r2SCAN run on Zn2PtO4 (P4122, No. 91), (001) surface finished: surface energy σ = 1.5 J m-2
HSE06 run on Cs2YCuP2 (P-4m2, No. 115) finished: calculated bandgap = 1.9 eV
r2SCAN run on MgBAsO5 (P21/c) finished: B_0 = 183 GPa
r2SCAN run on Li6Cu4Zn4BeSi5S20 (I-4, No. 82), (312) surface (remark: may be polar) finished: surface energy σ = 0.7 J m-2